First-principles data

| Formula | System | Theory | Remark | Apparent barrier along the proposed path, referenced to the gas-phase reactant [eV] |
|---|---|---|---|---|
| loss of one Cl atom from adsorbed MoOCl<sub>4</sub> to the Mo(110) surface, leaving MoOCl<sub>3</sub>* and Cl*, at an oxygen precoverage of 6.2 atoms per nm² | 1.12 nm² surface supercell | RPBE//rev-vdW-DF2 | no saddle, as the path falls straight to the products | -2.45 |
| reaction Al(CH3CH(CH2)CH3)3* → Al(CH3CH(CH2)CH3)2* + CH3CH(CH2)CH3* on Al-terminated θ-CuAl2(001) precovered with 1.6 CH3CH(CH2)CH3 per nm² | 1.83 nm² surface supercell | r²SCAN+rVV10//rev-vdW-DF2 | the same calculation in rev-vdW-DF2 missed its lab check on clean surfaces' barriers; counts from the reactant's rearranged layer; the top may be too high, as its layer is in a higher form than the reactant's; no saddle, as the path falls straight to the products | -1.42 |
| the reaction C2H2* → 2 CH* on Ir(111) precovered with 3.9 C per nm² | 1.03 nm² cell | RPBE//rev-vdW-DF2 | the search may have missed a lower arrangement of the layer; the barrier may be far too high, as the top wasn't joined to the reactant; any barrier to entering the layer is left out; no saddle, as the path falls straight to the products | -0.90 |
| HI* + * → H* + I* on Hf/N-terminated HfN(100), with * a surface site | - | rev-vdW-DF2 | this method missed its lab check; probably too high; no saddle, as the path falls straight to the products; a reactant or product has no intact minimum | -0.61 |